First-principles data

OH-terminated amorphous SiO$_{2}$ (4.1 OH nm⁻²), reaction Ru(acac)2(CO)2 → Ru(acac)2(CO)* + CO (Ru(acac)2(CO)2 = bis(acetylacetonato)dicarbonylruthenium) at a full inhibitor layer of bis(dimethylamino)dimethylsilane (bound by SiMe2(NMe2)2 + H* → SiC4H12N* + C2H7N; 2.1 per nm²), less one molecule per cell,, 1.45 nm² supercell, gas pressure 10 Pa | transition-state theory on optB88-vdW//r2SCAN+rVV10 (remark: not checked against measurements; an unconfirmed saddle; one patch of a glass that a learned potential made; the reference layer relaxed to a lower form; the slab has a lower form; with estimated vibrations) | log10 of the rate constant of the reaction from the adsorbed state in s⁻¹ (250 °C): -12.1